SiC in P63mc, P substituting for C at the Si-core basal-plane 90° Shockley partial, 4H polytype, Burgers vector 1/3⟨1-100⟩, line along ⟨11-20⟩, glide plane (0001), core structure: glide set, with the double-period reconstruction, one defect per 12.3 Å of line
functional: r²SCAN
remark: this method missed its lab check in Si
binding energy to the dislocation (positive if they attract, Fermi level 0.48 eV above the valence band): 1.65 eV
binding energy to the dislocation (positive if they attract, Fermi level 2.4 eV above the valence band): 1.65 eV

GaAs in F-43m, S replacing As at the Ga-core Frank partial of vacancy type, (111) stacking fault bounded by a 1/3⟨111⟩ partial running along ⟨110⟩, minimum-energy core found, linear defect density 1 per 16.0 Å
functional: dielectric-dependent r2SCAN hybrid on r2SCAN geometries
remark: the same calculation in r2SCAN missed its lab check in Si; includes the potential of a charged line, which depends on the cell
binding energy to the dislocation (positive if they attract, charge +1): 0.46 eV